Simulation summary

Q: What does DD-r2SCAN give for the V<sub>O</sub>–V<sub>O</sub> pair in α-aluminum oxide (space group R-3c) (net magnetization 1 μB (q = +1), 0 μB (q = 0))?
A: The (0/+1) charge transition level above the VBM is 5.58 eV and the (0/+1) charge transition level below the CBM is 4.57 eV.

Task: estimate the PBEsol result for the band of the antisymmetric Si-O stretch of O bonded to two Si (one mode per cell) at the reacting site before the step O-SiMe3* + Si2Cl6 → O-Si(SiCl3)Cl2* + SiMe3Cl (earlier: SiMe3(NMe2) binds at O-H and loses NMe2 as HNMe2; SiCl3 = trichlorosilyl) on OH-terminated α-cristobalite SiO<sub>2</sub>(101) with 4.9 single Si-OH groups per nm² (slab model with a cell area of 1.6 nm²).
Answer: d<sub>avg</sub> of the bonds involved in the stretching mode 1.637 Å

Q: What does rev-vdW-DF2 give for Ni(tmeda)(C2H5)Cl adsorbed on Al-terminated NiAl(100) (tmeda: tetramethylethylenediamine) (remark: a bond is so stretched that an adsorbate may be little more than its pieces; a pose with a barely broken bond is lower; some starts fell apart, so it may be short-lived)?
A: The nickel–chlorine bond length in the adsorbate is 2.38 Å.

Q: What does r2SCAN+rVV10//rev-vdW-DF2 give for the reaction HfCp2(NH)* + H* → HfCp(NH)* + CpH* on Hf/N-terminated HfN(100) (remark: the same calculation in rev-vdW-DF2 missed its lab check; an adsorbate's ring lies on the surface, and has nearly left its metal; the saddle is only one stage's, and another may be higher; the barrier may be far too high, as the path may not begin at the reactant's lowest pose; DFT didn't follow the whole path)?
A: The activation energy relative to the separately adsorbed reactants is 2.20 eV.

Q: What does r2SCAN ΔSCF on r2SCAN+rVV10 geometries give for a surface Ga atom (bonded to 3 O, and to S of the adsorbate; level with the adsorbate-free surface's top heavy atom; one of 2 alike) beside reacted H2S (split into SH (on Ga) and H (on O)) on bare β-Ga2O3(010) (coverage 0.73 per nm²) (remark: its lab check passed, but had no case like this; the surface is metastable, as it has a lower form; its calibration, in a metal, may not carry over; other products may be lower)?
A: The Ga 2p3/2 BE (vs. E<sub>vac</sub> of the adsorbate-free surface, one-point calibration to experiment) is 1123.05 eV.

Task: estimate the r²SCAN result for a Ga atom (bonded to 4 O; 3.48 Å from the defect) at an O vacancy (charge 0; the missing O was bonded to 2 Ga and 1 Zn; nearest metals Ga at 1.5 Å, Ga at 1.7 Å, Zn at 2.5 Å, Ga at 3.5 Å and Ga at 3.8 Å) in amorphous Ga-Zn oxide (Ga:Zn = 1:1) (remark: not checked against measurements; a learned potential made the glass; with the core hole its sign may differ).
Answer: initial-state Ga 1s core-level binding energy shift relative to the Ga average in the defect-free film -0.01 eV and initial-state contribution to the Ga 1s binding energy shift, referenced to the same atom with no defect present 0.14 eV

Q: What does HSE06 on r2SCAN geometries give for an O atom (bonded to 1 In and 3 Zn; 2.93 Å from the defect) at an O vacancy (charge +2; the missing O was bonded to 1 In and 3 Zn; nearest metals Zn at 2.1 Å, Zn at 2.1 Å, In at 2.5 Å, Zn at 2.8 Å and In at 3.3 Å) in a-In-Zn-O (cation ratio In:Zn = 1:3) (remark: such values missed their lab check; a learned potential made the glass)?
A: The ¹⁷O quadrupolar coupling constant C_Q is -2.92 MHz.

Task: estimate the LDA result for polar orthorhombic (Pca21) HfO2 with Y on 6.25% of the cation sites and W on 3.12% of the cation sites (stress-free, one quasi-random Hf29Y2WO64 cell, single domain, axis 1 the long one and 3 along the polarization as counted from fluorite) (remark: not checked against measurements).
Answer: elastic stiffness C<sub>11</sub> 411 GPa, elastic stiffness C<sub>22</sub> 405 GPa, elastic stiffness C<sub>33</sub> 389 GPa, elastic stiffness C<sub>23</sub> 137 GPa, elastic stiffness C<sub>13</sub> 131 GPa and elastic stiffness C<sub>12</sub> 166 GPa